Simulation summary

Calculations on a freestanding sheet of MoSeTe (+1.5% uniaxial strain along the shortest lattice vector) with LAK yield a computed E<sub>g</sub> of 1.36 eV.